A Li_Zn center in orthorhombic ZnGeN2 (#33) was studied in HSE06 hybrid DFT (remark: further charges may be stable), where its (0/-1) acceptor level above the valence band equals 0.36 eV and its (0/-1) acceptor level below the conduction band equals 2.89 eV.
Within r2SCAN meta-GGA, the (V_O–N_O) defect complex in α-SnO (#129) is found to have a (+1/-1) transition level above the valence band of 0.29 eV.
Within r²SCAN+rVV10 with HSE06 band edges, F on Te's site in stannite Cu2ZnSiTe4 (I-42m) is found to have a (+1/-1) transition level above the valence band of 0.88 eV and a (+1/-1) transition level below the conduction band of 0.16 eV.
Within HSE06 hybrid DFT, a Li_Be center in CdBeS2 (#33) (remark: further charges may be stable) is found to have a (+1/-1) transition level above the valence band of 0.46 eV and a (+1/-1) transition level below the conduction band of 3.14 eV.